WP2 (Cmc21), Mg substituting for W, 1 in 12 / GGA-PBEsol / DOS within ~0.4 eV of E_F: 0.219 states/eV per atom
TiTa2Nb5C4 (P3m1), W substituting for Ti, 1 in 4 / HSE / DOS within ~0.4 eV of E_F: 0.264 states/eV per atom
Y5MoWS12 (C2) / MVS (remark: doubtful: a missing or small moment may come from starting with too little spin, or none) / DOS within ~0.4 eV of E_F: 0.153 states/eV per atom
L12 Pt3Sn (Pm-3m), Au substituting for Pt, 8.33% Au / vdW-DF3-opt2 / DOS within ~0.4 eV of E_F: 0.325 states/eV per atom
Ni7PtAl4 (Pm) / TM / DOS within ~0.4 eV of E_F: 0.599 states/eV per atom
Ta3TiV2C6 (P3m1), Vac(Ta)[0] center (site 3 of 3), 48-atom cell / GGA-PBEsol / DOS within ~0.4 eV of E_F: 0.349 states/eV per atom
Nb2Co3Sn (P63/mmc) / PBEsol+SOC / DOS within ~0.4 eV of E_F: 1.389 states/eV per atom
SrCu2O3 (Cmmm), F(O) center (3-fold site), 16.7% F / SG4 / DOS within ~0.4 eV of E_F: 0.323 states/eV per atom
TaRhCo4 (F-43m), Ni(Co) center, 1 in 16 / rVV10 / DOS within ~0.4 eV of E_F: 1.377 states/eV per atom / spin polarisation near the Fermi level: -53.94 % / max. atomic spin moment m_s: 1.439 μ_B
Ca2Ru3CoGe4 (P-4m2) / SG4 / DOS within ~0.4 eV of E_F: 0.582 states/eV per atom
La2Ag3Zn4In (P-4m2), In(Ag)[0] center (5-fold site), 30-atom cell / PBEsol+D3(BJ) / DOS within ~0.4 eV of E_F: 0.674 states/eV per atom
Mg3Y3CuGe2 (P-62m), H(i)[0] center, 27-atom cell / r2SCAN+D3(BJ)-ATM / DOS within ~0.4 eV of E_F: 0.362 states/eV per atom
TiNi2Sn (Fm-3m) / optPBE-vdW / DOS within ~0.4 eV of E_F: 0.696 states/eV per atom
T′-La4Ni3O8 / r2SCAN+rVV10 (remark: doubtful) / DOS within ~0.4 eV of E_F: 0.193 states/eV per atom
In5Sn2Bi4 (P2/m), Bi(In)[0] center (site 2 of 3), 33-atom cell / HISS / DOS within ~0.4 eV of E_F: 0.420 states/eV per atom
KScRu2O6 (Imm2) / GGA-PBEsol / DOS within ~0.4 eV of E_F: 0.694 states/eV per atom / spin polarisation near the Fermi level: 1.01 % / max. atomic spin moment m_s: 0.094 μ_B
Sr5Ga2Bi (Fmmm) / HSE / DOS within ~0.4 eV of E_F: 0.698 states/eV per atom
Mo3VTe8 (Imm2), Vac(Mo)[0] center (site 2 of 2), 24-atom cell / rVV10 / DOS within ~0.4 eV of E_F: 0.476 states/eV per atom / spin polarisation near the Fermi level: 3.28 % / total spin moment m_s of the cell: 0.361 μ_B / max. atomic spin moment m_s: 0.264 μ_B
SrNi2Si2 (I4/mmm), neutral Sr vacancy, 25-atom cell / r2SCAN+rVV10 / DOS within ~0.4 eV of E_F: 0.580 states/eV per atom
ScZrZn2 (P4/mmm) / GGA-PBEsol / DOS within ~0.4 eV of E_F: 0.826 states/eV per atom
Mg3Pt12Ag (P4/mmm), In substituting for Mg (site 1 of 2), 1 in 6 / HSE12s / DOS within ~0.4 eV of E_F: 0.612 states/eV per atom
HfNb2V3N6 (P3m1), Sb(Nb) center (site 2 of 2), 1 in 8 / HSEsol / DOS within ~0.4 eV of E_F: 0.228 states/eV per atom
Y2NiCuC (P4/mmm) / r²SCAN / DOS within ~0.4 eV of E_F: 0.596 states/eV per atom
BaRuIn3 (R-3m), Pt(Ru) center, 1 in 7 / GGA-PBEsol / DOS within ~0.4 eV of E_F: 0.527 states/eV per atom